- Sc2AlN3 (P-3m1): PET-OMAD-S (machine-learned potential) (remark: without LO-TO splitting) highest-frequency Γ mode without LO–TO splitting 699 cm-1
- HfTi2N2 (Immm): PET-OMat-S (machine-learned potential) (remark: without LO-TO splitting) highest-frequency Γ mode without LO–TO splitting 582 cm-1
- Li2PbSe3 (No. 44): HSE (remark: without LO-TO splitting) highest-frequency Γ mode without LO–TO splitting 350 cm-1
- H6O2ICl (No. 160), -1% (0001) biaxial strain: HSE06+D3 (remark: without LO-TO splitting) highest-frequency Γ mode without LO–TO splitting 3098 cm-1